{"compound": "cubic Au₄YSb", "space_group": "F-43m, No. 216", "method": "r²SCAN", "gold electric field gradient (Vzz) [×10²¹ V/m²]": -24.6, "EFG asymmetry (Au)": 0.00, "Au quadrupolar coupling constant CQ (absolute value) [MHz]": 326, "position of the highest-frequency peak in the gold NQR spectrum [MHz]": 163}
{"compound": "cubic ordered Hf₀.₅Ti₀.₅Nb", "space_group": "F-43m, No. 216", "method": "r²SCAN", "Curie temperature TC [K]": 543}
{"compound": "amorphous AlNO (atomic ratio Al:N:O = 42.9:14.3:42.9)", "system": "N_O, site average", "method": "HSE06", "remark": "this method missed its lab check in oxides; a learned potential made the glass; only 1 of 6 sites gave a value", "vertical CTL (0 → +1) vs. VBM [eV]": -0.33, "Ec − E_vert(0→+1) [eV]": 5.09}
{"compound": "TiVIr2", "space_group": "Cmcm", "system": "193Ir Mössbauer spectrum", "method": "r²SCAN", "quadrupole splitting ΔEQ of Ir [mm/s]": 1.36, "iridium electric field gradient (Vzz) [×10²¹ V/m²]": 8.55, "EFG asymmetry (Ir)": 0.46}
{"compound": "tetragonal Au₂MnNb", "space_group": "P4/mmm, No. 123", "method": "r²SCAN + spin-orbit coupling", "magneto-crystalline anisotropy energy density K_MCA [MJ/m³]": 0.32, "MAE [meV per magnetic atom]": 0.13}
{"compound": "monoclinic Al₂Ca₆O", "space_group": "C2/m, No. 12", "method": "r²SCAN", "ρλ along the worst axis [×10⁻¹⁶ Ω m²]": 303}
{"compound": "monoclinic In₂AuPd₈", "space_group": "C2/m, No. 12", "method": "r²SCAN", "gold electric field gradient (Vzz) [×10²¹ V/m²]": 2.18, "EFG asymmetry (Au)": 0.88, "Au quadrupolar coupling constant CQ (absolute value) [MHz]": 28.8, "position of the highest-frequency peak in the gold NQR spectrum [MHz]": 16.2}
{"compound": "tetragonal CoRb₅O₂Se", "space_group": "P4/mmm, No. 123", "method": "r²SCAN + spin-orbit coupling", "orbital moment of Co for c-axis magnetisation [μ_B]": 0.015, "orbital moment of O for c-axis magnetisation [μ_B]": -0.001, "mL(O) with spins along the a direction [μ_B]": 0.002}